Compound & Symmetry & Case & Theory & Remark & Mean electron mass [m_e] \\
\hline
PbSO$_4$ & #31 & - & DFT-PBE & - & 0.80 \\
In$_3$GaAlN$_5$ & #8 & - & revPBE+D3(BJ) & - & 0.07 \\
Bi$_2$InGaO$_6$ & #187 & at 3 GPa & SCAN & - & 0.38 \\
Rb$_2$SnGeBr$_6$ & #123 & on the lattice of Rb2SnGeI6 & DFT-PBEsol & - & 0.24 \\
Hf2 Lu1 Na1 O6 & Pmm2 & - & DFT-PBEsol & - & 0.43 \\
InSc3Al2N6 & P3m1 & on the lattice of InGa3Al2N6 & BLYP & doubtful & 1.19 \\
P$_4$S$_5$ & #11 & +3.6% shear strain between [100] and [010] & LAK & doubtful & 0.85 \\
HfSiO$_4$ & #46 & - & DFT-PBE & - & 0.80 \\
H2Mg2SiO5 & Imm2 & +2% biaxial strain in the (001) plane & SCAN & - & 0.47 \\
BaFCl & #129 & on the lattice of PbFCl & PW91 & - & 0.52 \\
ordered Sn$_{0.5}$Si$_{0.5}$O$_2$ & #4 & +1.8% shear strain between [100] and [010] & DFT-PBEsol & - & 0.53 \\
Na$_2$Zn$_2$O$_3$ & #96 & -1% biaxial strain in the (100) plane & DFT-PBEsol & - & 0.25 \\
ZrSnS$_4$ & - & atomically thin sheet & GLLB-SC & - & 0.34 \\
spinel CdCr$_2$S$_4$ & - & +2.25% biaxial strain in the (001) plane & DFT-r2SCAN & - & 0.30 \\
Mg$_2$SnGeO$_6$ & #146 & - & r2SCAN+rVV10 & - & 0.32 \\
Zn5Se3Te2 & Imm2 & - & DFT-PBEsol & - & 0.09 \\
BiI$_3$ & #162 & - & r2SCAN+rVV10 & - & 0.39 \\
Mg$_2$InAl$_3$O$_8$ & #8 & -1.6% biaxial strain in the (100) plane & DFT-PBEsol & - & 0.33 \\
ordered Si$_{0.75}$Ge$_{0.25}$O$_2$ & #12 & - & PBE+rVV10L & - & 0.42 \\
Na$_6$CdBr$_8$ & #225 & on the lattice of Na6CdCl8 & r2SCAN+D3(BJ) & - & 0.39 \\
LaTaN$_2$O & #69 & - & DFT-PBE & doubtful & 0.37 \\
BiSbSTe2 & R3m & -2% biaxial strain in the (0001) plane & r2SCAN+D4 & - & 0.20 \\
Tl$_3$BiSe$_3$ & #160 & - & DFT (LDA) & - & 0.37 \\
Pb$_3$ZrTi$_2$O$_9$ & #164 & - & DFT-PBE & - & 0.69 \\
Sb$_2$SSeI$_2$ & - & atomically thin sheet, +1.5% biaxial strain in its plane & r2SCAN+D3(BJ) & - & 0.46 \\
defect chalcopyrite ZnGa2S4 & I-4 & - & DFT-r2SCAN & - & 0.25 \\
Na3Li3CdBr8 & C2/m & -1.5% biaxial strain in the (100) plane & DFT-PBEsol & - & 0.37 \\
AlBP$_2$ & #156 & +2% biaxial strain in the (0001) plane, other dimensions held & DFT-r2SCAN & - & 0.41 \\
KLiH2S2 & P-4m2 & at 12 GPa & DFT-PBEsol & - & 0.30 \\
spinel Y$_2$CdS$_4$ & - & -3% biaxial strain in the (001) plane & DFT-r2SCAN & - & 0.27 \\
CaTiO$_3$ & #74 & - & DFT-r2SCAN & doubtful & 0.78 \\
ordered In$_{0.75}$Ga$_{0.25}$P & #160 & +3% uniaxial strain along [0001] & DFT-PBEsol & - & 0.04 \\